DFT results

With r²SCAN, we obtain for MgAg4Sb2 (R-3m) an interband imaginary permittivity ε″ at 0.5 eV of 15, an interband imaginary permittivity ε″ at 0.75 eV of 6.8, an interband imaginary permittivity ε″ at 1 eV of 9.3, an interband imaginary permittivity ε″ at 1.25 eV of 15, an interband imaginary permittivity ε″ at 1.5 eV of 22 and an interband imaginary permittivity ε″ at 2 eV of 28. Calculations on NiMg$_{4}$ (I4/m) with r²SCAN yield an interband imaginary permittivity ε″ at 3 eV of 8.9 and an interband imaginary permittivity ε″ at 5 eV of 1.9. With r2SCAN+U, we obtain for OsFeTlO$_{6}$ (P312) an interband imaginary permittivity ε″ at 3 eV of 6.1 and an interband imaginary permittivity ε″ at 5 eV of 3.8. With r²SCAN, we obtain for IrV$_{6}$Si (Pm$\bar{3}$) an interband imaginary permittivity ε″ at 0.5 eV of 101, an interband imaginary permittivity ε″ at 0.75 eV of 49, an interband imaginary permittivity ε″ at 1 eV of 53, an interband imaginary permittivity ε″ at 1.25 eV of 58, an interband imaginary permittivity ε″ at 1.5 eV of 56 and an interband imaginary permittivity ε″ at 2 eV of 33. Calculations on IrYH$_{3}$ (Cmcm) with r²SCAN yield an interband imaginary permittivity ε″ at 0.5 eV of 1.6, an interband imaginary permittivity ε″ at 0.75 eV of 0.89, an interband imaginary permittivity ε″ at 1 eV of 2.5, an interband imaginary permittivity ε″ at 1.25 eV of 2.3, an interband imaginary permittivity ε″ at 1.5 eV of 1.7 and an interband imaginary permittivity ε″ at 2 eV of 2.8. Calculations on AuNi$_{2}$Y$_{2}$ (P4/mbm) with r²SCAN yield an interband imaginary permittivity ε″ at 3 eV of 9.6 and an interband imaginary permittivity ε″ at 5 eV of 4.9. With r²SCAN, we obtain for Pt$_{9}$Hf$_{2}$Ge (P4/mmm) an interband imaginary permittivity ε″ at 3 eV of 25 and an interband imaginary permittivity ε″ at 5 eV of 11. With r²SCAN, we obtain for In$_{3}$Co (P4$_{2}$/mnm) an interband imaginary permittivity ε″ at 0.5 eV of 54, an interband imaginary permittivity ε″ at 0.75 eV of 24, an interband imaginary permittivity ε″ at 1 eV of 15, an interband imaginary permittivity ε″ at 1.25 eV of 18, an interband imaginary permittivity ε″ at 1.5 eV of 19 and an interband imaginary permittivity ε″ at 2 eV of 23. Calculations on Al$_{2}$Pd$_{8}$Si (C2/m) with r²SCAN yield an interband imaginary permittivity ε″ at 0.5 eV of 90, an interband imaginary permittivity ε″ at 0.75 eV of 46, an interband imaginary permittivity ε″ at 1 eV of 30, an interband imaginary permittivity ε″ at 1.25 eV of 26, an interband imaginary permittivity ε″ at 1.5 eV of 23 and an interband imaginary permittivity ε″ at 2 eV of 19. Calculations on AuRh$_{5}$Y$_{6}$ (Cmmm) with r²SCAN yield an interband imaginary permittivity ε″ at 3 eV of 9.6 and an interband imaginary permittivity ε″ at 5 eV of 8.0. Calculations on AuLa$_{2}$N (Pnma) with r2SCAN+rVV10 yield an interband imaginary permittivity ε″ at 0.5 eV of 64, an interband imaginary permittivity ε″ at 0.75 eV of 40, an interband imaginary permittivity ε″ at 1 eV of 22, an interband imaginary permittivity ε″ at 1.25 eV of 15, an interband imaginary permittivity ε″ at 1.5 eV of 6.9 and an interband imaginary permittivity ε″ at 2 eV of 5.5. Calculations on MgPdAu2 (I-4m2) with r²SCAN yield an interband imaginary permittivity ε″ at 3 eV of 9.3 and an interband imaginary permittivity ε″ at 5 eV of 4.9. Calculations on Y3GeOS (P21/m) with r²SCAN yield an interband imaginary permittivity ε″ at 0.5 eV of 18, an interband imaginary permittivity ε″ at 0.75 eV of 16, an interband imaginary permittivity ε″ at 1 eV of 12, an interband imaginary permittivity ε″ at 1.25 eV of 9.4, an interband imaginary permittivity ε″ at 1.5 eV of 7.9 and an interband imaginary permittivity ε″ at 2 eV of 8.3. With r2SCAN+rVV10, we obtain for La2YBi3 (P-3m1) an interband imaginary permittivity ε″ at 3 eV of 13 and an interband imaginary permittivity ε″ at 5 eV of 9.7. Calculations on ordered YSb$_{0.8}$P$_{0.2}$ (I4/mmm) with r2SCAN+rVV10 yield an interband imaginary permittivity ε″ at 3 eV of 10 and an interband imaginary permittivity ε″ at 5 eV of 11. With r²SCAN, we obtain for Mg$_{14}$SiBi (Amm2) an interband imaginary permittivity ε″ at 3 eV of 4.6 and an interband imaginary permittivity ε″ at 5 eV of 1.2. Calculations on BiAuAgPd (F$\bar{4}$3m) with r²SCAN yield an interband imaginary permittivity ε″ at 0.5 eV of 6.1, an interband imaginary permittivity ε″ at 0.75 eV of 6.8, an interband imaginary permittivity ε″ at 1 eV of 19, an interband imaginary permittivity ε″ at 1.25 eV of 35, an interband imaginary permittivity ε″ at 1.5 eV of 32 and an interband imaginary permittivity ε″ at 2 eV of 38. With r²SCAN, we obtain for Pd$_{5}$Rh$_{4}$Si$_{4}$ (I4/m) an interband imaginary permittivity ε″ at 3 eV of 12 and an interband imaginary permittivity ε″ at 5 eV of 6.7. With r²SCAN, we obtain for AuCu$_{4}$Pd$_{7}$ (P$\bar{3}$m1) an interband imaginary permittivity ε″ at 0.5 eV of 90, an interband imaginary permittivity ε″ at 0.75 eV of 60, an interband imaginary permittivity ε″ at 1 eV of 42, an interband imaginary permittivity ε″ at 1.25 eV of 33, an interband imaginary permittivity ε″ at 1.5 eV of 26 and an interband imaginary permittivity ε″ at 2 eV of 17. With r2SCAN+rVV10, we obtain for ordered BiSb$_{0.5}$As$_{0.5}$ (R3m) an interband imaginary permittivity ε″ at 0.5 eV of 3.0, an interband imaginary permittivity ε″ at 0.75 eV of 19, an interband imaginary permittivity ε″ at 1 eV of 18, an interband imaginary permittivity ε″ at 1.25 eV of 18, an interband imaginary permittivity ε″ at 1.5 eV of 18 and an interband imaginary permittivity ε″ at 2 eV of 28. Calculations on AlZrMg (P$\bar{6}$2m) with r²SCAN yield an interband imaginary permittivity ε″ at 0.5 eV of 52, an interband imaginary permittivity ε″ at 0.75 eV of 46, an interband imaginary permittivity ε″ at 1 eV of 40, an interband imaginary permittivity ε″ at 1.25 eV of 28, an interband imaginary permittivity ε″ at 1.5 eV of 22 and an interband imaginary permittivity ε″ at 2 eV of 22. Calculations on SrCaGa4 (Immm) with r²SCAN yield an interband imaginary permittivity ε″ at 3 eV of 14 and an interband imaginary permittivity ε″ at 5 eV of 6.9. With r²SCAN, we obtain for In$_{2}$Pd$_{4}$Ba (I4/mcm) an interband imaginary permittivity ε″ at 0.5 eV of 53, an interband imaginary permittivity ε″ at 0.75 eV of 31, an interband imaginary permittivity ε″ at 1 eV of 26, an interband imaginary permittivity ε″ at 1.25 eV of 20, an interband imaginary permittivity ε″ at 1.5 eV of 18 and an interband imaginary permittivity ε″ at 2 eV of 13. With r²SCAN, we obtain for Ta$_{2}$TiGe$_{2}$ (P4/mbm) an interband imaginary permittivity ε″ at 0.5 eV of 67, an interband imaginary permittivity ε″ at 0.75 eV of 52, an interband imaginary permittivity ε″ at 1 eV of 43, an interband imaginary permittivity ε″ at 1.25 eV of 32, an interband imaginary permittivity ε″ at 1.5 eV of 31 and an interband imaginary permittivity ε″ at 2 eV of 22.